At the GGA-PBEsol level, monoclinic YRb2SbTe4 (P2/m, #10) (on the lattice of K2YSbTe4) shows a calculated VBM–CBM gap of 1.26 eV. According to r²SCAN, AlSiP (R3m) has a lowest q = 0 optical phonon frequency ν_opt (minus sign if imaginary) of 98.82 cm-1, a lattice thermal conductivity at room temperature, averaged over x, y and z of 86.56 W/(m K), a κ_lat ⊥ c at room temperature of 93.25 W/(m K), a κL along the c axis at room temperature of 73.18 W/(m K) and an isotopically pure lattice thermal conductivity κ_pure at room temperature, averaged over x, y and z of 88.03 W/(m K).